DFT (r2SCAN) predicts that monoclinic intermetallic Ta5Ni (C2/m) has an ε2^inter(0.5 eV) of 98, an ε2^inter(0.75 eV) of 68, an ε2^inter(1 eV) of 53, an ε2^inter(1.25 eV) of 43, an ε2^inter(1.5 eV) of 38 and an ε2^inter(2 eV) of 27.